Computed values

RPBE gives the (101) surface of Zr4AlSi [I422] (remark: on the first side of (101)) a DFT-RPBE N<sub>2</sub> dissociation barrier starting from the gas-phase molecule of 0.00 eV.
r2SCAN predicts that CaCuAs2O7 [P21/c] has a Wulff shape elongation of 1.1, a particle flatness (Wulff model) of 1.12, a fractional area of the dominant set of symmetry-equivalent faces on the Wulff polyhedron of 38 %, a weighted surface energy of the Wulff shape of 0.70 J/m2, an E<sub>form</sub> (5 nm NP) of -1.631 eV per atom and a sphericity of the equilibrium crystal shape of 0.91.
the study of doping limits (r²SCAN, against HSE06's band edges) gives zirconium orthogermanate (ZrGeO<sub>4</sub>) [No. 141] a p-type doping limit relative to the valence band maximum of 1.36 eV and an E<sub>C</sub> − E<sub>F</sub> at the n-type doping limit of 1.17 eV.
r2SCAN gives Pu<sub>2</sub>Ir<sub>3</sub>Ga [No. 166] (remark: the magnetic order is undecided) a magnetic moment of 1.65 μB per atom.